DFT results

AmBaCuFeO5 [P4mm] was studied in r²SCAN+U, where its volume equals 13.2 Å³/atom. CrRu3Ti4 [P4/mmm] was studied in r2SCAN, where its states at the Fermi level equals 0.51 per eV per atom. CaSb4Sr5 [C2/m] was studied in r²SCAN+rVV10 shifted to the HSE06 gap, where its refractive index at 589 nm (at 22° from c) equals 3.34, its refractive index at 589 nm (at 20° from a) equals 3.61 and its refractive index at 589 nm (along b) equals 3.75. Within r²SCAN + spin-orbit coupling, CrRu4V3 [Pmmm] is found to have a magnetic anisotropy constant of 0.11 MJ/m³, a magnetic anisotropy energy of 0.019 meV per magnetic atom, a magnetic anisotropy field of 0.60 T, a magnetic hardness parameter of 0.79, a bound on the energy product of 46 kJ/m³ and a spin magnetisation of 0.48 T.